Calculated properties

Compound & System & Theory & Remark & Electron kinetic energy at the ionisation cross-section peak (E_peak) [eV] \\
\hline
gaseous SF5 & name: sulfur pentafluoride & binary-encounter-Bethe (BEB) theory on G0W0 levels//ωB97X-D3(BJ) & not checked against measurements & 118 \\
gaseous SnMeBr2 & name: dibromo(methyl)tin & binary-encounter-Bethe (BEB) theory on G0W0 levels//ωB97X-D3(BJ) & not checked against measurements & 59 \\
gaseous SiCl2 & name: silicon dichloride & binary-encounter-Bethe (BEB) theory on G0W0 levels//ωB97X-D3(BJ) & not checked against measurements & 64 \\
gaseous SiBr2 & name: dibromosilylene & binary-encounter-Bethe (BEB) theory on G0W0 levels//ωB97X-D3(BJ) & not checked against measurements & 58 \\
gaseous PH2(SiH3) & name: (silyl)phosphine & binary-encounter-Bethe (BEB) theory on G0W0 levels//ωB97X-D3(BJ) & not checked against measurements & 58 \\